Within B3LYP-D4/C-PCM, the Al(OH)₂(H₂O)-PH₂ cluster (model of AlP) at the intermediate of Al-P bond scission by H₃O⁺ acid hydrolysis in water (3 further explicit waters, etchant at 1 mol/L, hydrolysis; at this point: with the bond whole and no new group other than water on the metal) is found to have an internuclear distance of the scissile Al–P bond to the leaving group of 2.731 angstrom.